| Crystal | Case | Method | Intrinsic atomic orbital charge on W [e] | Intrinsic atomic orbital charge on the salicylate ligand [e] | Mean intrinsic atomic orbital charge per hydroxide ligand [e] | Mean intrinsic atomic orbital charge per oxo ligand [e] | Intrinsic atomic orbital charge on the most positive H [e] |
|---|---|---|---|---|---|---|---|
| aqueous [WO2(C7H4O3)(OH)2]²⁻ | distorted octahedral, singlet, ligand bound by 1 carboxyl O and 1 phenolic O; ligand, in any protonation state: salicylate | ωB97M-V/SMD//B3LYP-D4 with no outer waters | 2.04 | -1.44 | -0.51 | -0.80 | 0.391 |